| formula | case | functional | remark | isotropic ²⁹Si hyperfine coupling a [MHz] | axial ²⁹Si hyperfine coupling b (A∥ = a + 2b) [MHz] |
|---|---|---|---|---|---|
| elemental silicon (Si) | (C_{i} + N_{i}) complex, charge 0, spin 1/2, about Cs symmetry, nucleus: Si with 4 Si at 2.32 to 2.36 Å, 3.42 Å from the atom with the most spin, mean of 2 alike | r²SCAN on HSE06 geometries | the isotropic part lacks core polarization | -34.2 | -4.89 |